First-principles data

Compound & Case & Functional & Remark & Theoretical pre-reaction bandgap of the thin slab with surface states [eV] & E_HOMO (slab, before reaction, vs. vacuum) [eV] & Vacuum-aligned LUMO level of the starting slab [eV] & Theoretical Eg of the thin slab at the TS, surface states included [eV] & Theoretical electronic band gap of the thin slab model at the end of the step, including surface states, with any evolved gas removed [eV] & Position of the slab's highest occupied electronic level after the step and loss of any gaseous product (vacuum level set to zero) [eV] \\
\hline
F-terminated α-cristobalite SiO2(101) (4.9 F nm⁻²) & etch step (*O)SiF3 + CF4(g) → *OCF3 + SiF4(g) (CF4 breaking the last Si-O back bond; once the site has reacted with 2 HF), 1.63 nm² cell & HSE06-D3(BJ)//r2SCAN+rVV10 & - & 8.10 & -10.12 & -2.02 & 3.80 & 8.12 & -10.1 \\
Si(111), with one H on each top Si atom & etch step (*Si)SiH2F + H2O(g) → *SiH + SiH2F(OH)(g) (H2O breaking the last Si-Si back bond), 1.15 nm² cell & HSE06-D3(BJ)//r2SCAN+rVV10 & its k-points omit Γ, so the gap may be too wide & 1.85 & -5.43 & -3.57 & 1.85 & 1.85 & -5.29 \\